r²SCAN+U predicts that NaTl2CrF6 (Fm-3m) (300 K) has a frequency below which heat is carried (50%) of 30 cm-1 and a frequency below which heat is carried (90%) of 250 cm-1. r2SCAN meta-GGA predicts that YCrOTe2 (C2/m) (300 K) has a frequency below which heat is carried (50%) of 56 cm-1 and a frequency below which heat is carried (90%) of 105 cm-1.